At the LAK + Landauer transport level, C interstitial at the asymmetric Σ75 (3 -4 0)/(2 -11 10) grain boundary in fcc Cu (misorientation 52.2°) (MLIP stability rank 3/70 (rank 1 most stable), solute coverage 1.04 atoms/nm²) (remark: the same calculation in r2SCAN missed its lab check on pure metals' clean boundaries; may depend on the cell's size; may not be converged) shows a specific resistance added to the clean boundary's of 0.081 fΩ m², a specific resistance of 0.282 fΩ m², a mean electron reflection probability of 24.8 % and a Landauer conductance per area of 0.8773 ×10¹⁵ S/m². At the PBEsol + Landauer transport level, Cu at the (10-12)[1-210] symmetric tilt grain boundary in hcp Ru (substitutional (Ru replaced), solute loading 5.84 atoms per nm²) (remark: the same calculation in r2SCAN missed its lab check on pure metals' clean boundaries; may not be converged) shows a specific resistance added to the clean boundary's of 0.034 fΩ m², a specific resistance of 0.578 fΩ m², a mean electron reflection probability of 50.1 % and a Landauer conductance per area of 0.8652 ×10¹⁵ S/m². At the PBEsol + Landauer transport level, ruthenium on the Al sublattice at the Σ3 (112)[1-10] symmetric tilt grain boundary in NiAl with the CsCl structure (solute coverage of 2.49 nm⁻²) (remark: the same calculation in r2SCAN missed its lab check on pure metals' clean boundaries; a lower, rearranged form isn't counted; the solute changed the boundary's structure; may not be converged) shows a specific resistance added to the clean boundary's of 0.249 fΩ m², a specific resistance of 0.530 fΩ m², a mean electron reflection probability of 35.7 % and a Landauer conductance per area of 0.6744 ×10¹⁵ S/m². At the PBEsol + Landauer transport level, Cu at the symmetric Σ9 (114)[1-10] tilt GB in Mo (bcc) (substitutional (Mo replaced), solute loading 1.19 atoms per nm²) (remark: the same calculation in r2SCAN missed its lab check on pure metals' clean boundaries; may not be converged) shows a specific resistance added to the clean boundary's of -0.017 fΩ m², a specific resistance of 0.822 fΩ m², a mean electron reflection probability of 51.1 % and a Landauer conductance per area of 0.6214 ×10¹⁵ S/m².